Simulation summary

TiCuGa2 (Cmcm, orthorhombic) by DFT-LDA (remark: doubtful: it includes the strain energy of another functional's geometry) → E_form -0.3 eV/atom